We ran GGA-PBEsol on a random distribution of silicon vacancies in hexagonal Pd<sub>2</sub>Si (space group P-62m, no. 189) (17% of Si sites, equivalent to 5.8 per 100 total lattice sites) (remark: many defects may have changed form on relaxing; a cell changed shape, which a film might not allow) and found that its typical Si–Si NN distance is 3.52 Å, its typical nearest-neighbor distance from Si to Pd is 2.38 Å and its typical Pd–Pd NN distance is 2.75 Å.